Calculated properties

Compound; Case; Theory; Remark; Polar cation–anion off-centring along the film normal in cation layer 8 [angstrom]
a shorted capacitor of polar (Pca21) ZrO2 (001) between Ti-ended TiN(111) electrodes; 8 cation planes thick, rock-salt TiN strained to fit the film, abrupt single-domain model, polarization counted from cubic fluorite, with 1/2 O added and 1/2 H added for each outermost cation at its top interface, polarized toward the top interface, planes counted from the interface that the polarization points away from; r2SCAN+rVV10; not checked against measurements; -0.02
wurtzite-phase Al0.67Sc0.33N (0001) layer between two grounded Ti-terminated TiN (111) contacts; 8 cation planes thick, ordered alloy with zigzag chains of the rarer cation, rock-salt TiN strained to fit the film, abrupt single-domain model, with 1 N removed and 1 O added for each outermost cation at its top interface, polarized away from the top interface, planes counted from the interface that the polarization points away from; r2SCAN+rVV10; "not checked against measurements; the electrode is strained by up to 5.6%"; 0.55